First-principles data

Si(001)-(2×1):H with rebonded SB steps, reaction Si2H6(g) + H* → SiH3* + SiH4(g) (exchange with a surface group; the molecule's Si atom gives one of its own H atoms to the leaving group, and takes the surface's) at a surface Si atom that is rebonded to a step, 4.73 nm² slab cell | r2SCAN+rVV10 | lower bound on the TS imaginary frequency 47 cm-1
underdense amorphous InGaZnO₄ of density 4.75 g/cm³, O atom (bonded to 1 In, 1 Ga and 1 Zn; 3.16 Å from the defect) at interstitial H (charge -1; as a hydroxyl; nearest metals Ga at 2.4 Å, In at 2.5 Å, Zn at 2.7 Å, In at 2.9 Å and In at 3.0 Å) | r2SCAN (remark: not checked against measurements; a learned potential made the glass; metals trap two of the electrons, and in HSE06 such forms are almost never as stable as charge +1; without the cell's charged background, about 0.2 eV higher per unit of positive charge; with the core hole its sign may differ) | O 1s binding energy shift without final-state effects, relative to the O average in the defect-free film -0.15 eV | initial-state contribution to the O 1s binding energy shift, referenced to the same atom with no defect present 0.20 eV
bulk Ge (Fd-3m) containing B_Ge defects at a site fraction of 0.463% (2.0×10²⁰ cm⁻³), periodic charge-neutral doping, pristine r2SCAN lattice constants, SOC not included, using the L-valley conduction band edge | LAK on r2SCAN geometries (remark: not checked against measurements) | VBM energy of the doped crystal relative to the pristine VBM, after alignment at the host cores 0.020 eV | spectral weight retained by the valence band edge 100 % | boron character of the valence band edge 0.5 % | host-core-aligned shift of the conduction band minimum (CBM) with doping 0.008 eV | unfolded spectral weight of the conduction band minimum 100 % | B contribution to the conduction band minimum 0.3 %
the reaction cyclo[CH(SiCl2)CHCHCHCH]* → (Cp)* + SiCl2* on Sc/Si-terminated ScSi(010) (axes c < a < b) | optB88-vdW//rev-vdW-DF2 (remark: the same calculation in rev-vdW-DF2 missed its lab check; the program warned about an electronic state; the saddle is mainly another motion than the bond's breaking; further bonds break past the saddle) | intrinsic activation energy of the surface step, from the adsorbed reactant 0.39 eV
low quartz (SiO₂), Zr-vacancy pair (Zr_Si–V_Si), charge -1, spin 1/2, about C1 symmetry, nucleus: Si with 4 O at 1.61 Å, 3.26 Å from the atom with the most spin | PBEsol on HSE06 geometries | integrated spin magnetization in the atom's Voronoi volume 0.000 electrons
gaseous V(NMe2)4⁻, triplet, anion of: tetrakis(dimethylamido)vanadium | B2GP-PLYP-D3(BJ)//ωB97X-D3(BJ) (remark: the singlet is spin-contaminated, so the true gap is probably about twice this) | ΔE(triplet → singlet) excluding zero-point energy 0.45 eV
antipolar orthorhombic (Pbca) ZrO2 with Sr on 3.12% of the cation sites and compensating vacancies on 1.56% of the O sites, clamped to the polar phase's (111) plane at +1% biaxial strain, in its own lowest orientation, one quasi-random Zr31SrO63 cell | LDA (remark: not checked against measurements) | short lattice constant of the pseudocubic cell 5.028 Å | intermediate pseudocubic lattice parameter 5.075 Å | long-axis lattice parameter of the pseudocubic cell 5.244 Å
adlayer of vtms on Al-terminated θ-CuAl2(001), 1.83 nm² cell, vtms: vinyltrimethylsilane, SiC5H12 | rev-vdW-DF2 | Φ at 0.5 adsorbates per nm² 4.02 eV | q_Bader per adsorbate (average, 0.5 nm⁻²) -1.39 e | Φ at 1.1 adsorbates per nm² 4.01 eV | q_Bader per adsorbate (average, 1.1 nm⁻²) -1.40 e | Φ at 1.6 adsorbates per nm² 3.96 eV | Φ at 2.2 adsorbates per nm² 3.98 eV
clean NiSi(010) (Pnma setting, b the shortest axis), O atom (bonded to H and C, and to Ni of the surface) of intact adsorbed HCOOH, adsorbate coverage of 0.89 per nm² | RPBE ΔSCF on r2SCAN+rVV10 geometries (remark: its lab check passed, but had no case like this; the thin slab distorts; the surface is metastable, as it has a lower form) | O 1s XPS peak position on a Fermi-referenced binding-energy scale calibrated with one measured line 532.84 eV
gallium nitride (GaN) (space group F4̄3m), tellurium replacing nitrogen at the intrinsic stacking fault on the (111) plane, charge state +1 | PBEsol on r2SCAN geometries (remark: not checked against measurements) | dopant segregation energy at the site closest to the fault plane, taken from the side of the polar fault with the lower dopant energy, negative values meaning segregation is favored 0.177 eV | minimum segregation energy over sites near the planar fault, for the side of the polar fault on which the defect has the lower energy, negative if bound to the fault -0.060 eV
pair of neutral H and Li atoms in vacuum, lowest electronic state found, relative to the separated-atom limit | scalar-relativistic CCSD(T) (remark: not checked against measurements) | pair potential V(r) at r = 1.1 Å -1.004 eV | pair potential V(r) at r = 1.2 Å -1.687 eV
rutile TiO₂ with 2 Ti replaced by Al and 1 oxygen vacancy in a supercell of 8 formula units, lowest arrangement found, (101) film strained 50% of the way to the lattice of MoO2, space group P1 | r2SCAN+rVV10 (remark: not checked against measurements) | strain energy with respect to the stress-free structure 37.7 meV per formula unit | mean in-plane stress σ_∥ (tension positive) 7.3 GPa | imposed in-plane lattice strain via the basal cell edge (+ = tensile) 3.47 % | in-plane epitaxial strain applied through c (positive for tension) -2.93 %
zinc-blende SiC, Cd incorporated on the C sublattice (Cd_C), q = +4, n_def = 1 × 10²⁰ cm⁻³, no scattering by free carriers | HSE06 (partly with r2SCAN force constants) + T-matrix and Boltzmann transport (remark: the same calculation in r2SCAN missed its lab check on dopants that give free carriers; from a small supercell, whose images affect the defect strongly; rough, as an atom is too loosely held to be harmonic) | mean rate of pure mass-difference scattering of phonons by defects at 2 THz 1.1 ns⁻¹ | mean rate of pure mass-difference scattering of phonons by defects at 3 THz 8.6 ns⁻¹ | mean rate of pure mass-difference scattering of phonons by defects at 4 THz 61 ns⁻¹ | mean rate of pure mass-difference scattering of phonons by defects at 6 THz 330 ns⁻¹ | mean rate of pure mass-difference scattering of phonons by defects at 8 THz 86 ns⁻¹ | mean rate of pure mass-difference scattering of phonons by defects at 12 THz 71 ns⁻¹
gas-phase dissociation Pd(allyl)2 → Pd(allyl) + allyl | ωB97M-V//ωB97X-D3(BJ) (remark: not checked against measurements) | bond dissociation energy at 0 K 2.87 eV
clean Ru(0001), reaction Hf(OtBu)4 → C16H35HfO4* + H* (by C-H scission; Hf(OtBu)4 = tetrakis(tert-butoxo)hafnium) at a full inhibitor layer of butylphosphonic acid (bound by BuPO3H2 → PC4H10O3* + ½ H2; 5.7 per nm²), less one molecule per cell,, 10 Pa gas pressure, 1.57 nm² cell | transition-state theory on optB88-vdW//r2SCAN+rVV10 (remark: not checked against measurements; from a constrained structure, not a true saddle; the final products' energy is unknown; the reference layer relaxed to a lower form; with estimated vibrations) | lg(r_net / s⁻¹) per site, competing pathways excluded, T = 150 °C -38.7 | lg(r_net / s⁻¹) per site, competing pathways excluded, T = 250 °C -32.4 | lg(r_net / s⁻¹) per site, competing pathways excluded, T = 350 °C -28.1
aqueous cleavage of the In-O bond of In(OH)2(H2O)-OSn(OH)3 (a cluster model of an oxide of In, Ga, Zn or Sn, such as IGZO or ITO) by HF with H3O⁺, microsolvated by 3 additional H2O, c(preassociated etchant) = 1 mol/L, entering ligand first adds to the metal center | PBE0-D3(BJ)/SMD//B3LYP-D4 (remark: this method missed its lab check; the metal has fewer neighbors than in many solids, so may react far more easily than its film; the metal may hold too few waters; ωB97M-V's barriers on metals are below measured ones; forms with a further bridge, which can be much lower, were left out) | Gibbs free energy barrier at 25 °C (largest rise from the reactants or any preceding minimum) 46.1 kJ/mol | common logarithm of the transition-state theory (TST) rate per bond per second with 1 molar pre-associated etchant at 25 °C 4.7